Computed values

When AuCuSn8 in No. 21 (+0.5% biaxial strain in the (001) plane) is calculated with PBE, the distance from Au to its farthest first-shell neighbor is 2.952 Å.
We ran PBE+U on Sr2MnSbO6 in No. 139 and found that its maximum atom-resolved spin moment is 3.830 μ_B.